DFT results

- Ba₂SrWO₆ [No. 87]: PBEsol formation energy -2.85 eV per atom
- Nb₅MoSn₂ [No. 115]: TM (remark: doubtful: it includes the strain energy of another functional's geometry) formation energy -0.30 eV per atom